First-principles data

- Sr₂TiSnO₆ [I4/m], -1.2% biaxial strain in the (001) plane: PBE strain energy E_s 3.424 meV/atom, mean biaxial stress (tension positive) -3.357 GPa
- ZrTiO₄ [I4̄m2], +0.5% uniaxial strain along [110]: SevenNet-l3i5 (machine-learned potential) strain energy E_s 0.116 meV/atom, axial stress under uniaxial loading (tensile positive) 0.567 GPa
- GeSi₁₃ [R3m], +1% biaxial strain in the (0001) plane: PET-OMAD-S (machine-learned potential) strain energy E_s 2.335 meV/atom, mean biaxial stress (tension positive) 1.837 GPa
- Mo₃WS₅Se₃ [P3m1], +0.8% biaxial strain in the (0001) plane: MACE-MPA-0+D3(BJ) (machine-learned potential) strain energy E_s 2.093 meV/atom, mean biaxial stress (tension positive) 2.221 GPa
- dolomite-type BaB2TiO6 [R-3], +3% uniaxial strain along [0001]: PBEsol strain energy E_s 1.502 meV/atom, axial stress under uniaxial loading (tensile positive) 1.612 GPa
- CdSnS₂ [R3m], +1.5% uniaxial strain along [1-100], other dimensions held: PET-OMAD-S+D3(BJ) (machine-learned potential) strain energy E_s 0.735 meV/atom, axial stress under uniaxial loading (tensile positive) 0.680 GPa
- 2H-SiC [P6₃mc], -0.8% biaxial strain in the (10-10) plane: Tersoff (force field) strain energy E_s 2.257 meV/atom, mean biaxial stress (tension positive) -4.668 GPa
- hexagonal NbB₂, -2.4% biaxial strain in the (0001) plane: PET-OMAD-S (machine-learned potential) strain energy E_s 12.99 meV/atom, mean biaxial stress (tension positive) -9.116 GPa
- Ge2BiSbSe5 [R3m], -0.5% biaxial strain in the (0001) plane: rev-vdW-DF2 strain energy E_s 0.452 meV/atom, mean biaxial stress (tension positive) -0.426 GPa
- Pb2ZrTiO6 [P4mm], -1% uniaxial strain along [001]: CHGNet 0.3.0+D3(BJ) (machine-learned potential) strain energy E_s 0.391 meV/atom, axial stress under uniaxial loading (tensile positive) -0.958 GPa
- CdGa₂S₄ [Fd3̄m], -2.4% uniaxial strain along [001]: MACE-MPA-0+D3(BJ) (machine-learned potential) strain energy E_s 1.216 meV/atom, axial stress under uniaxial loading (tensile positive) -0.831 GPa
- 3C-GeC, -2% biaxial strain in the (001) plane: GFN1-xTB (tight binding) strain energy E_s 9.259 meV/atom, mean biaxial stress (tension positive) -6.112 GPa
- rock-salt InN [Fm3̄m], -2.25% biaxial strain in the (001) plane, other dimensions held: LDA strain energy E_s 19.39 meV/atom, mean biaxial stress (tension positive) -11.61 GPa
- Si₂GeO₆ [C2], +2.4% biaxial strain in the (001) plane: SevenNet-0 (machine-learned potential) strain energy E_s 3.364 meV/atom, mean biaxial stress (tension positive) 1.599 GPa
- InGaSeTe [Cm], +0.75% biaxial strain in the (100) plane: PET-OMAD-S+D3(BJ) (machine-learned potential) strain energy E_s 0.728 meV/atom, mean biaxial stress (tension positive) 0.582 GPa
- Hf2Zr3C5 [R-3m], +0.5% biaxial strain in the (10-10) plane: PET-OMat-S (machine-learned potential) strain energy E_s 0.995 meV/atom, mean biaxial stress (tension positive) 2.422 GPa
- wurtzite MgTe, -3.6% biaxial strain in the (0001) plane: LDA strain energy E_s 17.70 meV/atom, mean biaxial stress (tension positive) -2.455 GPa
- beta-Si₃N₄, +1% biaxial strain in the (0001) plane: PBEsol+D3(BJ) strain energy E_s 3.566 meV/atom, mean biaxial stress (tension positive) 5.390 GPa
- GaInAsSb [Pmm2], +6.75% shear strain between [100] and [010]: PBE strain energy E_s 7.523 meV/atom, stress in shear 1.211 GPa
- tetragonal Nb₄N₃, +3% biaxial strain in the (001) plane, other dimensions held: SevenNet-0 (machine-learned potential) strain energy E_s 35.98 meV/atom, mean biaxial stress (tension positive) 14.93 GPa
- Al2Cu [P-3m1], +2% biaxial strain in the (0001) plane, other dimensions held: r²SCAN (remark: doubtful) strain energy E_s 8.122 meV/atom
- SiGe [Imm2], +1.6% uniaxial strain along [100], other dimensions held: Tersoff (force field) strain energy E_s 2.833 meV/atom, axial stress under uniaxial loading (tensile positive) 2.643 GPa
- GeSc2Se2Te2 [I-4m2], -0.8% biaxial strain in the (001) plane: LDA strain energy E_s 1.770 meV/atom, mean biaxial stress (tension positive) -1.443 GPa
- CoFe₂O₄ [Fd3̄m], +1% biaxial strain in the (001) plane: rigid-ion Morse (force field) strain energy E_s 1.334 meV/atom, mean biaxial stress (tension positive) 2.034 GPa